Simulation summary

Compound	Functional	Remark	Result
free-standing 2H-MoS2 monolayer containing N_S next to V_S in the opposite S sublayer	HSE06	a lower bound, as the guest's own compounds aren't counted; not checked against measurements	formation energy in charge state 0, Mo-rich conditions, with N in equilibrium with N2 gas 1.26 eV; formation energy in charge state 0, S-rich conditions, with N in equilibrium with N2 gas 4.18 eV
free-standing 2H-WS2 monolayer with an adsorbed W atom	rev-vdW-DF2	the same atoms are lower as another defect; not checked against measurements	formation enthalpy of the neutral defect with respect to bcc W 6.29 eV; E^f(q = 0) at the W-rich limit 6.29 eV; E^f(q = 0) at the S-rich limit 8.78 eV
Ta on W's site beside an adatom of H in free-standing monolayer 2H-WSe2	rev-vdW-DF2	the same atoms are lower as another defect; not checked against measurements	formation energy when neutral (from bcc Ta, H2 gas and bcc W) 0.01 eV
free-standing 2H-MoTe2 monolayer containing Mo_Te next to V_Te in the opposite Te sublayer	HSE06	not checked against measurements	formation energy when neutral (from bcc Mo and solid Te) 5.99 eV; E^f(q = 0) at the Mo-rich limit 4.99 eV; E^f(q = 0) at the Te-rich limit 6.99 eV
O substituting for Se in free-standing monolayer 2H-MoSe2	rev-vdW-DF2	a lower bound, as the guest's own compounds aren't counted; not checked against measurements	formation energy in charge state 0, Mo-rich conditions, with O in equilibrium with O2 gas -2.57 eV; formation energy in charge state 0, Se-rich conditions, with O in equilibrium with O2 gas -1.64 eV